Simulation summary

Formula; Symmetry; System; Functional; Remark; Result
ordered Ge0.9Si0.1; I-4, tetragonal; -; r2SCAN meta-GGA; -; bulk modulus B 74 GPa
Lu3As2Se; Immm, orthorhombic; -; r2SCAN meta-GGA; -; average volume per atom 23 Å³/atom
BiMgAlS4; P4/nnc; -; r2SCAN meta-GGA; -; bulk modulus B 30 GPa
MgRu2Ir3; P4mm, tetragonal; -; r2SCAN meta-GGA; -; bulk modulus B 259 GPa
orthorhombic zinc silicon nitride; Pna2_1, orthorhombic; temperature: 300, grain: 20; r2SCAN meta-GGA; -; "maximum directional lattice thermal conductivity at room temperature from the Boltzmann transport equation with r2SCAN 60.21 W/m·K; isotopically pure average lattice thermal conductivity at room temperature (r2SCAN, BTE) 57.55 W/m·K; 4ph scattering rate Γ_4ph normalised by the total rate for heat-carrying modes at room temperature (BTE with r2SCAN force constants) 3.8 %; phonon MFP at 50% of cumulative κL at room temperature from the Boltzmann transport equation with r2SCAN 728.8 nm; r2SCAN-BTE κl ∥ a at room temperature 50.95 W/m·K; lattice thermal conductivity along the b axis at room temperature (BTE, r2SCAN) 55.82 W/m·K"
Rb2CdGeTe4; Fddd; temperature: 300; r2SCAN+rVV10; -; κL along c at room temperature (r2SCAN-BTE) 0.33 W/m·K
CaPtIr2O6; Cmmm, orthorhombic; -; r2SCAN meta-GGA; the magnetic order is undecided; net spin moment 0.1 μ_B/atom
BaSr7Ga4Nb4O24; P-4; -; PBE0; -; calculated band gap Eg 5.8 eV
V2ReMn; Fm-3m, cubic; -; r2SCAN meta-GGA; -; bulk modulus B 162 GPa
zinc blende magnesium telluride; -; temperature: 300; HSE06 hybrid DFT; -; "lattice thermal conductivity along the most conductive direction at room temperature from the Boltzmann transport equation with HSE06 17.78 W/m·K; mean lattice contribution to the thermal conductivity at room temperature with all elements monoisotopic (Boltzmann equation, HSE06) 18.73 W/m·K; HSE06-BTE ratio of four-phonon to total scattering for heat-conducting modes at room temperature 19.2 %; phonon MFP at 50% of cumulative κL at room temperature from the HSE06 Boltzmann transport equation 142.9 nm; lattice thermal conductivity along the a axis at room temperature from the Boltzmann transport equation with HSE06 17.78 W/m·K; HSE06 phonon thermal conductivity in the b direction at room temperature from Boltzmann transport theory 17.78 W/m·K"
Al2(CN2)3; R-3c; -; r2SCAN meta-GGA; -; "ρ 2.47 g cm⁻³; formation energy with respect to competing phases 70 meV/atom; cohesive energy Ec 5.87 eV per atom"
RbBa2SiO4F; I4/mcm, tetragonal; -; HSEsol; -; "calculated Eg^dir 6.23 eV; ρ 5.30 g cm⁻³; formation energy with respect to competing phases 39 meV/atom"
Sn3TeS6; C2, monoclinic; -; vdW-DF3-opt2; -; net spin moment 0.0 μ_B/atom
(0001) Fe3RhO6 surface; R3, rhombohedral; -; r2SCAN+U; -; surface formation energy 1.3 J/m²
KTaTe2; P63/mmc; temperature: 300; Boltzmann equation in PET-MAD, on a structure that the potential relaxed and DFT didn't; -; "mean lattice thermal conductivity κL at room temperature (BTE, machine learning potential) 3.54 W/m·K; lattice thermal conductivity along the most conductive direction at room temperature from the Boltzmann transport equation with a machine-learned potential 4.26 W/m·K; lattice thermal conductivity along the least conductive direction at room temperature (BTE, machine-learned potential) 2.10 W/m·K; κL anisotropy (max/min) at room temperature from the phonon BTE with an ML potential 2.03; isotropic average of κl at room temperature in the absence of isotopic disorder (MLFF-based Boltzmann transport calculation) 3.57 W/m·K; average fractional linewidth Γ/ω at room temperature from the phonon BTE with an ML potential 1.28 %"
InS; C2/m; carriers: holes; HSE06 with spin-orbit coupling where it matters, averaged at 300 K, over all directions; -; ⟨mh*⟩ (HSE06) 1.09 m_e
SrBe3O4; P-62c; -; DD-r2SCANH with spin-orbit coupling; -; smallest vertical gap relative to the band gap Eg, both from DD-r2SCANH 0.00 eV
(212) HfZn2Al surface; P4/mmm, tetragonal; -; DFT (PBEsol); -; surface formation energy 2.1 J/m²
(11-20) YIrH6 surface; R-3m, rhombohedral; -; r2SCAN meta-GGA; -; surface formation energy 0.4 J/m²
LaNb3S6; P6_322, hexagonal; temperature: 900, bands: hse06, carriers: holes, doping: 19; perturbation theory (r2SCAN); -; optical dielectric constant (AMSET input) 11.3
Al2Zr5N8; P-3m1, trigonal; -; r2SCAN meta-GGA; -; "intermediate-to-maximum principal plasma frequency ratio 1; flat-surface solar absorptance 60 %; visible light transmission (VLT) at 200 nm film thickness 5 %; plasmonic figure of merit −ε′/ε″ at 555 nm 0.00; reflectance at 555 nm 30 %; reflectance difference between polarizations at 555 nm 50 points"
Sr6Cu2O9; P4/mnc; -; r2SCAN+U; -; "shear elastic modulus 40 GPa; modulus of elasticity in tension 104 GPa"
HfSnS3; Pnma, orthorhombic; carriers: electrons; HSE06 with spin-orbit coupling where it matters, over all directions; -; electron effective mass m* 0.66 m_e
Sc3HfN4; I4/mmm, tetragonal; -; r2SCAN meta-GGA; -; "degree of current spin polarization (negative when minority-spin dominated) 0.00 %; minimum plasma energy ħω_p over all directions 4.77 eV; max. eigenvalue of the ωp tensor 5.26 eV; resistivity–MFP product 16.7 10⁻¹⁶ Ω m²; ρλ along the best axis 15.9 10⁻¹⁶ Ω m²; worst-axis ρλ product 18.6 10⁻¹⁶ Ω m²"